1. gaseous Ta(CH2Ph)Cl4, name: (benzyl)tetrachlorotantalum: ωB97X-D3(BJ) net Hirshfeld charge on the Ta atom 0.59 e, Hirshfeld charge on the benzyl ligand 0.01 e, minimum Hirshfeld atomic charge q(Cl) -0.16 e, highest Hirshfeld charge on any Cl atom -0.14 e
2. amorphous InGaZnO4 of low density (5.53 g/cm³), Zn atom (neighbours O at 1.88, 1.92 and 1.93 Å; nearest metal In at 3.09 Å; 2.01 Å from the defect) at an O vacancy (charge +1; the missing O was bonded to 1 In, 1 Ga and 2 Zn; nearest metals Ga at 1.8 Å, Zn at 2.0 Å, In at 2.3 Å, Zn at 2.6 Å and Ga at 3.5 Å): HSE06 on r2SCAN geometries (remark: a learned potential made the glass; this form is never the stable one in HSE06) N_s↑ − N_s↓ in the atom's PAW sphere 0.032 electrons, spin-up minus spin-down p occupancy of the atom's PAW sphere 0.034 electrons, n_d↑ − n_d↓ in the atom's PAW sphere 0.007 electrons
3. missing oxygen atom in amorphous In-Ga-Zn oxide with In, Ga and Zn in the atomic ratio 1:2:1, 171-atom model no. 7: HISS (remark: a learned potential made the glass; not checked against measurements) macroscopic migration barrier, highest saddle on the easiest long-range path minus deepest-site energy, q = +2 2.10 eV
4. the gas-phase ion-pair formation e⁻ + ZrF(NMe2)2 → Zr(NMe2)2⁺ + F⁻ + e⁻: ωB97M-V//ωB97X-D3(BJ) (remark: not checked against measurements) thermodynamic energy threshold E_thr at 0 K 9.07 eV
5. zinc-blende ZnSe [F4̄3m], Hf dopant on a Zn site (HfZn): DFT-HSE06 (remark: spin-orbit coupling matters here, and is left out; less sure for a partly filled d or f shell; the host's gap may be too narrow) (2+/1+) double donor level above the valence band 1.76 eV, (2+/1+) double donor level below the conduction band 0.66 eV
6. γ-TiH [P42/mmc]: RPBE//rev-vdW-DF2 (remark: not checked against measurements) harmonic formation free energy at 200 °C relative to solid Ti and gaseous H₂ at 1 bar -0.107 eV atom⁻¹, harmonic formation free energy at 300 °C relative to solid Ti and gaseous H₂ at 1 bar -0.070 eV atom⁻¹, harmonic formation free energy at 400 °C relative to solid Ti and gaseous H₂ at 1 bar -0.033 eV atom⁻¹
7. Si(111) with one H on each top Si atom, etch step (*Si)SiH2F → *SiH + SiHF(g) (SiHF leaving), 1.15 nm² slab cell: r2SCAN+rVV10 ΔZPE of reaction with the products at infinite separation -0.12 eV
8. isolated Y atom on unsupported graphene with a 21.8° tilt GB made up of five- and seven-membered rings: r2SCAN+rVV10 (remark: this method missed its lab check) adsorption energy at the most stable site, relative to the isolated atom (positive = bound) 2.89 eV, ΔE_TS for atom permeation, referenced to the gas-phase atom 3.83 eV, formation energy at the most stable site, referenced to bulk Y 1.44 eV, energy relative to bulk Y at the transition state for passing through 8.17 eV, energy change from an adatom on the pristine sheet to the most stable site -1.14 eV, energy relative to an adatom on the pristine sheet at the transition state for passing through 5.58 eV
9. α-cristobalite SiO₂(101) surface with 4.9 single silanol groups/nm², reaction O-SiHMe2* + H → O-SiHMe(CH2)* + H2 (hydrogen abstraction by a radical; following O-H* + SiH2Me2 → O-SiHMe2* + H2; the grafted Si is bonded to one O of the surface), A_cell = 1.63 nm²: RPBE//r2SCAN+rVV10 (remark: not checked against measurements) reaction energy after byproduct desorption, relative to the separated reactants -0.11 eV, E(adsorbed products before desorption) − E(separated reactants) -0.11 eV, energy change on desorption of the product molecule (adsorbed → gas) 0.00 eV
10. adsorbate-free Ru(0001), surface Ru atom (bonded to 9 Ru, and to O of the adsorbate; level with the adsorbate-free surface's top heavy atom; one of 2 alike) beside the adsorbed product of the step OMe* → H2C=O* + H* (earlier: OMe is adsorbed alone), adsorbed at a surface density of 0.99 × 10¹⁴ per cm²: RPBE ΔSCF on r2SCAN+rVV10 geometries (remark: the product may have lower forms) Ru 3d5/2 core-level binding energy (CLBE, Fermi-level reference, aligned to one measured peak) 279.81 eV, Ru 3d5/2 BE shift from the substrate signal -0.19 eV
11. β-gallia, Sb dopant on a Ga site (SbGa), octahedral Ga site, +2 charge state, free-carrier scattering neglected, defect concentration 1×10²⁰ cm⁻³: PBEsol (partly with r2SCAN force constants) + T-matrix and Boltzmann transport (remark: the same calculation in r2SCAN missed its lab check on dopants that give free carriers; the longest shear waves are probably too slow) average defect scattering rate of 1 THz phonons from mass contrast alone 0.056 ns⁻¹
12. gas-phase dissociative ionization e⁻ + Co(tBu-dad) → Co⁺ + tBu-dad + 2 e⁻, tBu-dad: 1,4-di-tert-butyl-1,4-diazabutadiene: r2SCAN-D4//ωB97X-D3(BJ) (remark: not checked against measurements; a ground state's spin is unsure) thermodynamic energy threshold E_thr at 0 K 10.33 eV